Within HSE06, hexagonal WC [P-6m2] (+4.5% shear strain between [0001] and [11-20]) is found to have an average DOS within approximately ±0.2 eV of the Fermi level of 0.094 states/eV per atom, a strain energy per atom of 22.21 meV/atom and a tangential stress of 15.32 GPa.

Within HLE17, monoclinic KSnH [P2$_1$/m] is found to have an electron effective mass m* of 0.19 mₑ.

SnGeSi6 [Amm2] was studied in WC, where its calculated band gap equals 0.00 eV.

Within r2SCAN, orthorhombic Li$_2$PdF$_3$Cl [Amm2] (remark: without LO-TO splitting) is found to have an ω$_{max}$(Γ) of 512 cm⁻¹.